DFT results

## In4Ga2AlP7 (R3m), -0.5% [1-100] uniaxial strain
WC results
calculated E_g^dir: 0.741 eV

## 6H-ZnS, +3% [11-20] uniaxial strain
DFT (r2SCAN) results
orientationally averaged effective hole mass (harmonic average): 0.446 m₀
energy relative to the unstrained structure: 5.124 meV/atom
applied uniaxial stress (σ > 0 for tension): 2.788 GPa
measured: unstrained ZnS (wurtzite, P63mc): hole mass = 0.6 m_e

## Ta4SnC2Te (P-6m2)
MS2 results
remark: doubtful: it includes the strain energy of another functional's geometry
E_form: -0.32 eV atom⁻¹

## Ta4MoSSe9 (R3m), under biaxial strain of -1.2% in the (0001) plane
r2SCAN+rVV10 results
N(E) within ~0.4 eV of E_F: 0.502 states/eV per atom
energy relative to the unstrained structure: 4.604 meV/atom
avg. in-plane stress (+ = tension): -2.849 GPa

## ZnScAlSeTe3 (P1)
MACE-MPA-0 (machine-learned potential) results
cell volume per atom: 31.9 Å3/atom

## Ca4Mg2As2BiSb (Cm), +0.5% [001] uniaxial strain
DFT (r2SCAN) results
largest Bi–ligand distance in the first coordination shell: 3.306 Å

## FeCo4Ni2Pd (Pm)
MGGAC results
net magnetic moment μ: 1.53 μB/atom

## thortveitite-type Mg2As2O7 (C2/m)
HSE06+BSE results
electron–hole binding energy of the lowest direct excitonic state: 1.013 eV
energy of the first bright exciton: 4.381 eV
lowest photon energy hν with α ≥ 10 μm⁻¹: 4.261 eV
R at 589 nm: 8.468 %
optical constant n at 589 nm: 1.821